DFT results

Q: What does r2SCAN ΔSCF on HSE06 geometries give for an O atom (bonded to 2 Si at 1.56 to 1.65 Å with an angle of 172°; 4.4 Å from the defect's centre; 4.6 Å into the amorphous SiO2 from the interface) at an O vacancy (charge -2; 2.0 Å into the amorphous SiO2 from the interface) in a stack of SiO2-covered 4H-SiC(11-20) (remark: atoms' shifts narrowly missed their lab check; one small model of the interface; its carriers may lie in a trap of the stack's own; the defect has rebonded away from its first site; not converged with the cell's size)?
A: The core-level O 1s binding-energy shift (relative to the mean line inside the amorphous SiO2 without the defect) is -2.01 eV.

Q: What does PBEsol ΔSCF on r2SCAN geometries give for the vacancy-Zr pair (V_{La}–Zr_{La}) in hexagonal lanthanum(III) oxide (P-3m1, trigonal) (charge -2, atom: O with 1 Zr at 2.08 Å and 3 La at 2.48 to 2.92 Å, 2.1 Å from the defect) (remark: such values missed their lab check)?
A: The core-level O 1s binding-energy shift (relative to the same site in the perfect crystal) is -0.09 eV and the core-level O 1s binding-energy shift (relative to the mean over O's sites in the perfect crystal) is -0.34 eV.